{"formula": "Sc3Ga3WO12", "sg": "R3, no. 146", "xc": "MN12-SX", "calculated electronic band gap [eV]": 5.19}
{"formula": "SnB2VO6", "sg": "R-3, no. 148", "case": "-2.4% strain along the [0001] axis, no transverse cell relaxation", "xc": "PBEsol+DMFT", "calculated electronic band gap [eV]": 0.44}
{"formula": "CsRbCd2SbAs", "sg": "Amm2, no. 38", "xc": "hybrid DFT (HSE06)", "calculated electronic band gap [eV]": 0.50}
{"formula": "indium oxide", "sg": "C2/m, no. 12", "case": "pressure: 15 GPa", "xc": "DFT (PBEsol)", "calculated electronic band gap [eV]": 1.02, "experimental value": "In2O3 (cubic, Ia-3) at ambient pressure: band gap = 2.8 eV"}
{"formula": "C10H10Cl2CdN6O2", "sg": "P-1", "case": "at 2 GPa", "xc": "HSE12s", "calculated electronic band gap [eV]": 3.78}
{"formula": "Ba3Zr2O7", "sg": "Immm, no. 71", "case": "fixed Ba3Ti2O7 cell", "xc": "hybrid DFT (HSE06)", "calculated electronic band gap [eV]": 4.99}
{"formula": "Ba3Sr2ZnO6", "sg": "C2, no. 5", "xc": "DFT (r2SCAN)", "calculated electronic band gap [eV]": 3.25}
{"formula": "LaCe5IrSe2", "sg": "Amm2, no. 38", "xc": "hybrid DFT (HSE06)", "calculated electronic band gap [eV]": 0.00}
{"formula": "C28H20N2O2S2", "sg": "P21/c, no. 14", "case": "pressure: 1 GPa", "xc": "r2SCAN+rVV10", "calculated electronic band gap [eV]": 1.25}
{"formula": "Sb2Se", "sg": "C2/m, no. 12", "xc": "hybrid DFT (HSE06)", "calculated electronic band gap [eV]": 0.00}
{"formula": "Sr2VNbO6", "sg": "C2/m, no. 12", "case": "(001)-layered antiferromagnetic order", "xc": "DFT (PBEsol)", "calculated electronic band gap [eV]": 0.00}
{"formula": "Ru9Ni", "sg": "P-6m2, no. 187", "case": "under biaxial strain of -3.6% in the (0001) plane, other dimensions fixed", "xc": "DFT (r2SCAN)", "calculated electronic band gap [eV]": 0.00}
{"formula": "half-Heusler ErNiSb", "case": "-1% biaxial strain parallel to (110)", "xc": "DFT (r2SCAN)", "calculated electronic band gap [eV]": 0.00}
{"formula": "AlW5", "sg": "C2/m", "xc": "HSE12s", "calculated electronic band gap [eV]": 0.00}
{"formula": "Mn6ZnSn", "sg": "Pm, no. 6", "case": "pressure: 4 GPa", "xc": "hybrid DFT (HSE06)", "calculated electronic band gap [eV]": 0.00}
{"formula": "terbium oxytelluride", "sg": "I4/mmm, no. 139", "xc": "DFT (r2SCAN)", "calculated electronic band gap [eV]": 0.35}
{"formula": "BeHg6Te7", "sg": "R3, no. 146", "xc": "PBEsol+D3", "calculated electronic band gap [eV]": 0.00}
{"formula": "Rb2TeBr2Cl2I2", "sg": "C2/m, no. 12", "case": "-3% uniaxial deformation along [010]", "xc": "DFT (PBEsol)", "calculated electronic band gap [eV]": 1.62}
{"formula": "titanium monosilicide", "sg": "P213, no. 198", "xc": "DFT (LDA)", "calculated electronic band gap [eV]": 0.00, "experimental value": "TiSi (Pnma): band gap = 0 eV (metallic, no gap)"}
{"formula": "anti-Ruddlesden–Popper Ca4As2O", "case": "+1.5% biaxial strain parallel to (100)", "xc": "DD-r2SCANH", "calculated electronic band gap [eV]": 2.21}
{"formula": "Hf2N2O", "sg": "C2/m, no. 12", "case": "+2% biaxial strain parallel to (001)", "xc": "DFT (PBEsol)", "calculated electronic band gap [eV]": 1.94}
{"formula": "antiperovskite Sr3GeO", "sg": "Pnma, no. 62", "case": "pressure: 6 GPa", "xc": "hybrid DFT (HSE06)", "calculated electronic band gap [eV]": 0.65}
{"formula": "Ca3GeO5", "sg": "P-43m, no. 215", "xc": "hybrid DFT (HSE06)", "calculated electronic band gap [eV]": 4.06}
{"formula": "strontium lanthanum aluminate", "sg": "I4mm, no. 107", "xc": "DFT (r2SCAN)", "calculated electronic band gap [eV]": 3.53}